Calculated properties

Q: What does r²SCAN+U give for Sr₃Mn₂TiO₉ (No. 164) (at T = 300 K)?
A: The median mean free path of heat-carrying phonons is 9.3 nm, the median vg (heat carriers) is 3.9 km/s and the median lifetime of heat-carrying phonons is 3.5 ps.

Task: estimate the r²SCAN+U result for YCo3O6 (C2/m) (at 600 K).
Answer: median mean free path of heat-carrying phonons 14 nm, median vg (heat carriers) 3.9 km/s and median lifetime of heat-carrying phonons 3.8 ps

Task: estimate the r2SCAN meta-GGA result for SrMnPF (P4/nmm) (at 300 K).
Answer: median mean free path of heat-carrying phonons 32 nm, median vg (heat carriers) 2.5 km/s and median lifetime of heat-carrying phonons 11 ps

Task: estimate the r²SCAN+rVV10 result for PdPS (Pbcn) (at 600 K).
Answer: median mean free path of heat-carrying phonons 87 nm, median vg (heat carriers) 3.3 km/s and median lifetime of heat-carrying phonons 21 ps